Simulation summary

RPBE gives H at a Σ = 5 (001) twist boundary in fcc Cu (one solute per 0.64 nm² of boundary area) (remark: only its sign in r2SCAN was checked against measurements) a Rice-Wang change in work of separation per solute atom, solute at its most stable site on either fracture surface (negative if embrittling) of -0.39 eV.

PBEsol predicts that vanadium solute at the Σ3[1-10](111) symmetrical tilt grain boundary in body-centered cubic molybdenum (one solute per 0.69 nm² of boundary area) (remark: only its sign in r2SCAN was checked against measurements) has a Rice-Wang change in work of separation per solute atom, solute at its most stable site on either fracture surface (negative if embrittling) of 0.00 eV.